Computed values

TaAu5 [C2/m] by r²SCAN -> V/N 17.6 Å³ per atom
cubic Mg₃InN [No. 221] by HSE06 -> near-Fermi-level density of states (DOS, window half-width ≈ 0.2 eV) 0.224 states/eV per atom
Ca6MgCd3In2 [I4mm] by r2SCAN+D3(BJ) -> formation energy from the elements -0.41 eV atom⁻¹
hexagonal AsTeCl [No. 186] by LDA -> harmonic mean of the directional hole effective masses 0.641 m_e, VRH shear modulus G 20.14 GPa, Young's modulus (Voigt–Reuss–Hill average) 50.79 GPa, stiffness matrix element C11 80.49 GPa, stiffness matrix element C12 26.19 GPa
monoclinic Pd₂Cu₃ [No. 12] by SG4 -> near-Fermi-level density of states (DOS, window half-width ≈ 0.2 eV) 0.339 states/eV per atom
rhombohedral Mg₂Pb₅S₄Se₃ [No. 160] by r²SCAN -> V/N 25.3 Å³ per atom
tetragonal SrPt₃P [No. 107] by MACE-MPA-0 (machine-learned potential) -> VRH shear modulus G 35.51 GPa, Young's modulus (Voigt–Reuss–Hill average) 97.00 GPa, stiffness matrix element C11 165.3 GPa, stiffness matrix element C12 75.58 GPa, stiffness matrix element C13 107.3 GPa, stiffness matrix element C33 188.6 GPa
trigonal Ce₂O₂Te (cerium oxytelluride) [No. 164] by MACE-MPA-0 (machine-learned potential) (remark: without LO-TO splitting) -> highest optical phonon frequency at Γ 329 cm^-1
ScZnAg2 [P4mm] by PBEsol -> formation energy from the elements -0.20 eV atom⁻¹
hexagonal Nb₄B₂SnTe [No. 187], +2.4% [112̄0] uniaxial strain by r²SCAN (remark: without LO-TO splitting) -> highest optical phonon frequency at Γ 619 cm^-1
CoPd3 [P4/mmm], +2% biaxial strain in the (001) plane, other dimensions held by SOGGA (remark: doubtful) -> strain-induced change in total energy 14.09 meV atom⁻¹
trigonal Cd₂B [No. 164], lattice parameters set to Mg₂B values by SevenNet-0 (machine-learned potential) -> softest optical mode frequency at q = 0 (negative if unstable) -131.3 cm^-1
tetragonal Ba₂GaO₃Cl [No. 129] by MACE-MPA-0 (machine-learned potential) -> V/N 18.5 Å³ per atom
cubic LiTaIrIn [No. 216] by LDA -> formation energy from the elements -0.44 eV atom⁻¹
monoclinic InAl₇N₅As₂P [No. 6] by MACE-MPA-0 (machine-learned potential) -> V/N 15.0 Å³ per atom
ZnTaNO2 [I4/mcm] by r²SCAN -> me* 0.17 m_e
tetragonal Sc₄Au₆CuPd [No. 107] by SevenNet-0 (machine-learned potential) -> softest optical mode frequency at q = 0 (negative if unstable) 22.70 cm^-1
orthorhombic CrFe₂Pd₂ [No. 69] by RPA@PBEsol (remark: doubtful: it includes the strain energy of another functional's geometry) -> ΔH_mix relative to Cr₃Pd₂ (I4/mmm) and Fe₃Pd₂ (I4/mmm) 63.52 meV atom⁻¹
trigonal VSTe [No. 156] by rVV10 (remark: without LO-TO splitting) -> highest optical phonon frequency at Γ 301 cm^-1
PdCo8 [I4/mmm], +3% biaxial strain in the (001) plane by r2SCAN+rVV10 -> total magnetic moment per atom 1.71 Bohr magnetons per atom
Mg2Zn2CdO5 [Cm] by r2SCAN+D3(BJ)-ATM -> mean electronic dielectric constant ε∞ 3.872, directionally averaged long-wavelength refractive index 1.968
LiScI4 [P2/m] by TASK (remark: doubtful) -> harmonic mean of the directional hole effective masses 0.937 m_e
Y2C3N6 [C2/m], +1.2% biaxial strain in the (001) plane by N12 -> mean electronic dielectric constant ε∞ 4.343, directionally averaged long-wavelength refractive index 2.084
tetragonal Ti₂CN [No. 141] by r²SCAN -> near-Fermi-level density of states (DOS, window half-width ≈ 0.2 eV) 0.304 states/eV per atom